With a mean-field microkinetic model on optB88-vdW//rev-vdW-DF2 (worse than guessing on published processes), we obtain for thermal atomic layer deposition of NiSi on the Ni/Si-terminated NiSi(111) surface using sequential bis(ethylcyclopentadienyl)nickel, SiCl4 and H2 pulses (doses: 10 Pa for 2 s then 100 Pa for 10 s then 100 Pa for 10 s, with 5 s purges) (remark: this model missed its lab check; growth from the precursor alone may be false; the model has no sink for the precursor's carbon, so any that stays limits growth; no growth of NiSi; that may be false, as this functional puts deposition too far uphill; not yet steady) a net growth per cycle (GPC) of Ni at 100 °C of 0.022 atoms/nm², a net growth per cycle (GPC) of Si at 100 °C of 0.00 atoms/nm², a net growth per cycle (GPC) of Ni at 200 °C of 0.00 atoms/nm² and a net growth per cycle (GPC) of Si at 200 °C of 0.00 atoms/nm².